Computed values

Q: What does RPBE ΔSCF on r²SCAN+rVV10 geometries give for a C atom (bonded to 3 H and Ga) of intact adsorbed GaMe3 on clean W(110) (0.88 nm⁻² coverage) (remark: its lab check passed, but had no case like this; at best metastable, as a reacted form is lower)?
A: The core-level C 1s binding energy (from the Fermi level, calibrated to one measured line) is 283.41 eV.

Q: What does r²SCAN give for an O atom (bonded to 3 In and 1 Zn; 3.06 Å from the defect) at an O vacancy holding two H (charge +2; as one H on metal and a hydroxyl; the missing O was bonded to 1 In, 1 Ga and 1 Zn; nearest metals Zn at 1.9 Å, Ga at 1.9 Å, In at 2.3 Å, Ga at 3.3 Å and In at 3.7 Å) in a-InGaZnO (In:Ga:Zn = 3:2:1) (remark: not checked against measurements; a learned potential made the glass; without the cell's charged background, about 0.2 eV higher per unit of positive charge; with the core hole its sign may differ)?
A: The initial-state O 1s binding-energy shift (relative to its element's mean in the defect-free film) is 0.55 eV and the initial-state O 1s binding-energy shift (relative to the same atom without the defect) is 0.16 eV.